Calculated properties

## Al2MnTe4 (I-42m)
r²SCAN+rVV10 results
Bader partial charge averaged over Mn sites: 0.95 e
Bader partial charge averaged over Al sites: 1.98 e
Bader partial charge averaged over Te sites: -1.23 e

## RbRuH2Cl8 (P-1)
r²SCAN+rVV10 results
number of 3p electrons per chlorine atom in filled states: 5.3
DOS-weighted average of E − E_VBM over occupied Cl 3p states: -1.69 eV

## Mg3CuAu2 (Cmmm)
DFT-r2SCAN results
E_f: -0.42 eV/atom

## AgPdIrLa2 (P4/nmm)
DFT-r2SCAN results
calculated electronic band gap Eg with SOC included: 0.00 eV

## VPuCsCl6 (P312)
DFT-HSE06 results
highest Pu on-site moment magnitude within atom-centered spheres: 4.70 μ_B
highest V on-site moment magnitude within atom-centered spheres: 2.50 μ_B

## AgPd12B4 (Im-3)
DFT-r2SCAN results
K0: 161 GPa

## AuSc2Y (Immm)
DFT-r2SCAN results
ρλ product along the least favorable axis: 19.8 ×10⁻¹⁶ Ω m²

## CuPt12Hf3 (P4/mmm)
DFT-r2SCAN results
ρλ product along the least favorable axis: 57.9 ×10⁻¹⁶ Ω m²

## Ba3MgIrO6 (R-3c)
DFT-r2SCAN results
Bader partial charge averaged over Ba sites: 1.53 e
Bader partial charge averaged over Mg sites: 1.74 e
Bader partial charge averaged over Ir sites: 1.60 e
Bader partial charge averaged over O sites: -1.32 e

## PtNiFe (Cm)
DFT-r2SCAN results
E_f: -0.21 eV/atom

## GaRu2Ge (Fm-3m)
DFT-r2SCAN results
second-order elastic constant C11: 397 GPa
second-order elastic constant C12: 150 GPa
second-order elastic constant C44: 70.0 GPa

## CrRbP2Se2S5 (C2)
r²SCAN+rVV10 results
conduction-band effective mass: 3.70 m_e

## ScFePH (P4/nmm)
DFT-r2SCAN results
magnetization M: 0.00 μB per atom

## CdHgTi4N2 (P-6m2)
DFT-r2SCAN results
ħω_p: 3.88 eV
r.m.s. Fermi speed: 4.20 ×10⁵ m/s
figure of merit ρ0λ: 14.6 ×10⁻¹⁶ Ω m²
ωp,min: 3.09 eV
plasma frequency along the direction where it is highest: 4.23 eV
ρλ along the most favorable axis: 12.1 ×10⁻¹⁶ Ω m²

## KCoFe2Cl8 (P1)
DFT-HSE06 results
highest Fe on-site moment magnitude within atom-centered spheres: 3.92 μ_B
highest Co on-site moment magnitude within atom-centered spheres: 2.64 μ_B
highest Cl on-site moment magnitude within atom-centered spheres: 0.17 μ_B

## Ca2FeRhO6 (P-1)
DFT-HSE06 results
calculated bandgap energy: 0.77 eV

## HgCuSeBr (Pmma)
r²SCAN+rVV10 results
hole effective mass along the b axis: 0.78 m_e
hole eff. mass (a direction): 2.7 m_e
hole effective mass along [001]: 37 m_e

## Co2MgSbO6 (R3)
r²SCAN+U results
number of 3d electrons per cobalt atom in filled states: 7.2
DOS-weighted average of E − E_VBM over occupied Co 3d states: -2.37 eV
number of 5s electrons per antimony atom in filled states: 0.7
DOS-weighted average of E − E_VBM over occupied Sb 5s states: -8.32 eV
number of 5p electrons per antimony atom in filled states: 1.0
DOS-weighted average of E − E_VBM over occupied Sb 5p states: -5.24 eV

## La3CuGa3 (C2/m)
DFT-r2SCAN results
Bader partial charge averaged over La sites: 1.31 e
Bader partial charge averaged over Cu sites: -0.68 e
Bader partial charge averaged over Ga sites: -1.09 e

## MnK2GeTe4 (I-42m)
r²SCAN+rVV10 shifted to the HSE06 gap results
calculated optical absorption onset relative to Eg: 0.49 eV
direct absorption edge (α = 10 μm⁻¹): 2.17 eV
optical absorption coefficient for vertical transitions at a wavelength of 589 nm: 6.5 per μm
maximum theoretical PV efficiency for a 0.5-micrometer-thick absorber (direct absorption only): 20.2 %

## Mn2PbCs3Cl9 (P-3m1)
r²SCAN+U+rVV10 results
conduction-band effective mass: 0.83 m_e

## Cr2Te4O11 (P21/c)
r²SCAN+U shifted to the HSE06 gap results
refractive index n (λ → ∞): 2.05
ε_inf: 4.20
refractive index at a wavelength of 589 nm: 2.11
long-wavelength refractive-index anisotropy: 0.082
Δn at 589 nm: 0.097
Abbe value: 22

## Zn3V4Sc2C3 (C2/c)
DFT-r2SCAN results
number of 2p electrons per carbon atom in filled states: 3.3
occupied C 2p band center relative to the Fermi level: -3.90 eV

## BiBaSb (Cmcm)
r²SCAN+rVV10 results
electronic density of states N(EF) with SO coupling: 0.39 per eV per atom